Simulation summary

Compound  Symmetry  Theory  Result  lab value
MoO₅Zr  #15  DFT-r2SCAN  elastic constant (C46) 0.1 GPa  -
CaAl2SiO6  P21/c  DFT-r2SCAN  energy above hull 56 meV/atom; cohesive energy 6.35 eV/atom; density 3.42 g/cm³  CaAl2SiO6 (Ca-Al-pyroxene, C2/c): density = 3.438 g/cm³ (298 K)
Fr2CaH4  I4/mmm  DFT-r2SCAN  hole mass (in the ab plane) 0.77 m_e; hole mass (along c) 7.1 m_e  -
InMoO₄Zn  #74  r²SCAN+U shifted to the HSE06 gap  refractive index at long wavelengths 2.12; electronic permittivity 4.50; refractive index at 589 nm 2.21; birefringence at long wavelengths 0.046; birefringence at 589 nm 0.053; onset of direct absorption at 1 per μm 2.79 eV  -